Relaxed structures from a DFT study of C on O's site next to N on O's site in HfO2 (Pca21); on the O site with 4 Hf at a mean 2.18 Å and the O site with 4 Hf at a mean 2.18 Å

They can include metastable forms, forms that only their symmetry keeps from distorting, and reference structures, such as a clean host or a free molecule. Many lattices were held, and may come from another functional. Learned potentials proposed many of the starting structures, and made any amorphous part.

A supercell with the defect (1 C, 48 Hf, 1 N and 94 O atoms, net moment 1 μB), relaxed in HSE06:
144
Lattice="-5.2461 -10.0602 5.0588 -5.2461 5.0301 -10.1176 5.2461 -5.0301 -10.1176" pbc="T T T"
Hf -0.169 -1.153 -17.585
O -1.403 -4.851 -16.437
O -1.493 0.191 -16.419
O -0.731 -2.197 -15.842
Hf -2.442 -6.208 -15.159
Hf 0.193 -3.885 -15.165
Hf -2.504 -1.176 -15.172
O -3.845 -5.211 -13.923
O -1.214 -4.865 -13.908
O -3.874 -0.188 -13.905
O -1.315 0.177 -13.884
O -4.555 -2.861 -13.371
O -1.957 -2.186 -13.368
O -4.537 -7.86 -13.347
O -1.92 -7.221 -13.343
O 0.697 -2.895 -13.344
Hf -5.436 -6.161 -12.682
Hf -0.228 -1.214 -12.704
Hf -0.172 -6.217 -12.631
Hf -2.815 -3.869 -12.637
Hf 2.443 -3.881 -12.63
Hf -2.827 1.183 -12.631
Hf -2.808 -8.848 -12.507
O -1.33 -9.884 -11.393
O -4.043 -5.194 -11.394
O 1.211 -5.228 -11.373
O -1.408 -4.841 -11.384
O 3.833 -4.842 -11.358
O -4.025 -0.174 -11.378
O -1.398 0.191 -11.394
O -6.007 -7.094 -10.914
O -0.704 -2.166 -10.861
C -4.045 -10.328 -10.814
O -3.39 -7.822 -10.81
O -0.723 -7.217 -10.835
O -3.328 -2.856 -10.833
O 1.919 -2.873 -10.827
O -5.932 -2.145 -10.819
O -3.326 2.185 -10.811
Hf -2.26 -11.368 -10.132
Hf 0.207 -8.891 -10.125
Hf -2.453 -6.182 -10.111
Hf 2.814 -6.203 -10.075
Hf 0.171 -3.854 -10.121
Hf -5.08 -3.847 -10.117
Hf -2.447 -1.162 -10.123
Hf -5.065 1.183 -10.082
Hf -5.3 -8.733 -10.004
N -3.922 -10.265 -9.375
O -1.17 -9.906 -8.866
O -3.851 -5.226 -8.851
O -6.476 -4.84 -8.86
O -1.217 -4.841 -8.853
O -3.837 -0.188 -8.853
O -1.211 0.196 -8.877
O 1.407 -5.214 -8.846
O 4.04 -4.836 -8.815
O -6.456 0.187 -8.847
O -7.121 -7.247 -8.39
O 0.718 -7.885 -8.31
O -1.917 -7.214 -8.317
O 3.353 -7.189 -8.265
O -4.546 -2.868 -8.295
O 0.691 -2.86 -8.315
O -7.166 -2.176 -8.297
O -1.923 -2.17 -8.321
O -4.535 2.18 -8.253
O -1.901 -12.243 -8.237
O -4.562 -7.895 -8.228
Hf -2.797 -8.926 -7.713
Hf -0.141 -11.238 -7.564
Hf 2.461 -8.889 -7.583
Hf -5.443 -6.177 -7.56
Hf -0.178 -6.204 -7.586
Hf -2.804 -3.855 -7.579
Hf -8.05 -3.845 -7.561
Hf 2.431 -3.834 -7.59
Hf -5.422 -1.18 -7.58
Hf -0.19 -1.172 -7.614
Hf -2.79 1.16 -7.576
O -4.012 -10.272 -6.52
O -1.405 -9.863 -6.369
O 1.229 -10.247 -6.323
O -4.044 -5.219 -6.321
O 1.176 -5.204 -6.32
O -6.67 -4.852 -6.322
O -1.431 -4.855 -6.328
O -4.025 -0.231 -6.328
O -1.386 0.162 -6.336
O -9.285 -5.217 -6.244
O -3.312 -7.924 -5.825
O 1.9 -7.89 -5.791
O -5.977 -7.192 -5.763
O -0.704 -7.192 -5.776
O -8.578 -2.856 -5.77
O -3.323 -2.869 -5.766
O 1.908 -2.846 -5.775
O -5.957 -2.18 -5.768
O -0.712 -2.178 -5.796
O -0.682 -12.223 -5.75
O -3.26 2.045 -5.714
Hf -2.444 -11.234 -5.107
Hf -5.056 -8.898 -5.133
Hf 0.167 -8.878 -5.073
Hf -2.46 -6.231 -5.072
Hf 0.157 -3.848 -5.052
Hf -2.441 -1.177 -5.055
Hf 0.175 -13.9 -4.989
Hf -7.702 -6.188 -4.988
Hf -5.072 -3.854 -5.041
O -3.856 -10.258 -3.885
O -1.238 -9.855 -3.835
O -3.825 -5.219 -3.803
O -6.442 -4.856 -3.805
O -1.224 -4.838 -3.798
O -3.84 -0.219 -3.787
O -1.208 0.184 -3.789
O -9.076 -5.209 -3.616
O -1.93 -12.215 -3.282
O -4.519 -7.887 -3.322
O -7.153 -7.2 -3.205
O -1.915 -7.192 -3.249
O -4.534 -2.873 -3.233
O 0.705 -2.847 -3.232
O -1.903 -2.168 -3.24
Hf -2.805 -8.881 -2.572
Hf -5.377 -6.199 -2.568
Hf -0.176 -6.195 -2.524
Hf -2.778 -3.862 -2.527
Hf -0.18 -1.168 -2.488
O -4.017 -10.26 -1.302
O -1.407 -9.809 -1.297
O -3.992 -5.233 -1.274
O -1.393 -4.833 -1.262
O -5.834 -7.272 -0.785
O -3.292 -7.918 -0.727
O -3.313 -2.856 -0.709
O -0.705 -2.172 -0.697
Hf -2.463 -11.19 -0.026
Hf -5.035 -8.933 0.004
Hf -2.44 -6.215 -0.003
O -3.836 -10.262 1.292
O -3.818 -5.22 1.262
O -4.53 -7.896 1.8
